DFT-PBEsol gives CsSnTe2S (No. 1) (remark: doubtful) a static dielectric constant of 18. G0W0+BSE predicts that cubic ZnO2 ((110) in-plane biaxial strain of -0.5%) has a binding energy of the lowest direct exciton of 1.239 eV and a refractive index at 589 nm with excitons of 1.831. DFT-PBEsol gives KLi2As (No. 166) a lowest optical phonon at the zone centre (negative if imaginary) of 65.73 cm⁻¹, a mean lattice thermal conductivity at 300 K of 1.922 W/(m K), a lattice thermal conductivity across the c axis at 300 K of 2.454 W/(m K), a lattice thermal conductivity along the c axis at 300 K of 0.859 W/(m K) and a mean lattice thermal conductivity at 300 K with a single isotope of each element of 1.954 W/(m K). DFT-PBEsol gives BaPbS2 (No. 6) (remark: doubtful) a mean electronic relative permittivity of 8.365 and a long-wavelength refractive index (mean over directions) of 2.892.